Simulation summary

[r2SCAN] Y₆BiO₁₂ [R3̄], S_O center (3-fold site), x_S = 4.17%: lattice constant a = 9.974 Å, lattice constant c = 9.567 Å, mean distance from the doped site to its 3 nearest neighbours = 2.315 Å, change in volume per atom = 3.327 %
[HSE06] HfTi4C5 [I4/m], neutral C vacancy (next to 1 Hf and 5 Ti), 40-atom cell, from the pure elements (remark: doubtful: it includes the strain energy of another functional's geometry): defect formation energy = 0.60 eV
[PBEsol] IrRhPt4Al8 [P2/m]: volume = 15.0 Å³/atom
[vdW-DF] Hf₅VRu₄ [P4/mmm] (remark: not the ground state; doubtful): theoretical band gap = 0.00 eV
[r2SCAN] Ta₃Mo₅ [Im3̄m], W_Mo center (next to 8 Mo), 1 of 20 replaced: lattice constant a = 6.402 Å, mean distance from the doped site to its 8 nearest neighbours = 2.774 Å, change in volume per atom = 0.020 %
[HSE06] Pb₂SeTe [Pmmn], (1 0 0)-oriented surface, 17.7 Å thick: ionization energy = 4.86 eV
[HSE06] Sr2MgZn, (110) film, about 14 Å thick (on the ordered crystal's own axes), with Cd for the outermost Zn: density of states within about 0.2 eV of the Fermi level = 0.726 states/eV per atom
[PBEsol] RbTlI₂ [R3m], (112̄0)-oriented surface, 12.3 Å thick: electron affinity = 2.33 eV
[PET-OMat-S (machine-learned potential)] IrCo₂Ni₂Al₅ [P4mm], (1 1 0)-oriented surface, 6.1 Å thick: surface energy = 1.76 J/m2
[r²SCAN+D3(BJ)] SnS2 [R-3m], Ca substituting for Sn (site 2 of 2), 1 in 12 (remark: doubtful: the cell, or its vacuum, may be too small for this result): largest spin moment on one atom = 0.489 μB
[HSE06] Y₃Sc₂InN₆ [P2/m], neutral In_Sc center, 24 atoms/cell: theoretical widest gap near the Fermi level = 1.892 eV, theoretical gap between filled and empty levels = 1.892 eV
[PBEsol] Ti₃Ir [Fm3̄m], (1 1 0)-oriented surface, 8.8 Å thick: work function = 4.34 eV
[r2SCAN] Fe6Ga2B [P31m], Sn substituting for Ga, 1 in 6: lattice constant a = 6.481 Å, lattice constant c = 2.937 Å, mean distance from the doped site to its 9 nearest neighbours = 2.612 Å, change in volume per atom = 2.295 %
[r2SCAN] SrSbS2I [P21/m], (010) surface, 10.5 Å film (remark: doubtful: it includes the strain energy of another functional's geometry): surface energy = 0.19 J/m2
[r²SCAN+SOC] Pb₄S₂SeTe [P1̄], As_Te center, 1 of 4 replaced (remark: doubtful: it includes the strain energy of another functional's geometry): substitution energy = 1.24 eV
[r2SCAN] KRb3Cu2Au2Cl4Br8 [P-4m2]: mean electron mass = 0.23 m_e
[r2SCAN] Mo₃SnS₇Te [P3m1], Cr_Mo center (site 1 of 3), 1 of 9 replaced (remark: doubtful: it includes the strain energy of another functional's geometry): substitution energy = 1.15 eV
[HSE06] Au₈Sn [I4/mmm], (0 0 1)-oriented surface, 6.1 Å thick (remark: doubtful: it includes the strain energy of another functional's geometry): surface energy = 0.87 J/m2
[HISS] InTaO4 [Cmmm], (100) surface, 16.9 Å film: theoretical smallest direct gap = 2.554 eV
[r2SCAN] CdSn3Se4 [R-3m], neutral Sn-on-Se antisite (next to 6 Sn), 32-atom cell: mean outward shift of the defect site's first shell of neighbours = -0.030 Å, largest shift of a host atom = 0.161 Å
[r2SCAN] TlSe-type InGaTe₂ [I4/mcm], Ge_Te center, 1 of 16 replaced: substitution energy = 1.97 eV
[r2SCAN] MgRuGa [Amm2], (100) surface, 14.7 Å film: density of states within about 0.2 eV of the Fermi level = 0.405 states/eV per atom
[r²SCAN+D3(BJ)] TaW₃S₅Se₃ [P3m1]: lattice constant a = 3.253 Å, lattice constant c = 25.22 Å
[r²SCAN+D3(BJ)] Cs2Li3Br5 [C2/m], Se substituting for Br (4-fold site), 1 in 15: theoretical widest gap near the Fermi level = 2.958 eV, theoretical gap between filled and empty levels = 1.177 eV